DFT results

OH-terminated anatase TiO₂(001) (4.7 terminal OH nm⁻²), surface Ti atom (bonded to 5 O, and to S of the adsorbate; 1.6 Å below the adsorbate-free surface's top heavy atom) beside intact adsorbed HexSH, adsorbed at a surface density of 0.78 × 10¹⁴ per cm²
functional: HSE06 ΔSCF on r²SCAN+rVV10 geometries
remark: its lab check passed, but had no case like this; the real surface's full reconstruction is left out; its calibration, in a metal, may not carry over; less sure for a transition metal in a compound
core-level Ti 2p3/2 binding energy (from the vacuum level of the adsorbate-free surface, calibrated to one measured line): 463.58 eV

bare Ti(0001), surface Ti atom (bonded to 2 H and 9 Ti, and to 2 C and Si of the adsorbate; 0.5 Å above the adsorbate-free surface's top heavy atom) beside reacted SiMe3Cl (split into C3H7Si (on Ti), 2 × H (on Ti) and Cl (on Ti)), coverage 0.84 per nm²
functional: r²SCAN ΔSCF on r²SCAN+rVV10 geometries
remark: its lab check passed, but had no case like this; other products may be lower
core-level Ti 2p3/2 binding energy (from the Fermi level, calibrated to one measured line): 454.01 eV
core-level Ti 2p3/2 binding-energy shift (relative to the substrate's own line): 0.29 eV
initial-state part of the Ti 2p3/2 shift (relative to the substrate's own line): 0.45 eV
final-state (screening) part of the Ti 2p3/2 shift (relative to the substrate's own line): -0.16 eV